Computed values

compound  symmetry  theory  remark  energy relative to the P-62m order with 0% unlike pairs [meV/atom]
Sc6ZnS2  P-62c  OFR2  doubtful: it includes the strain energy of another functional's geometry  -43.21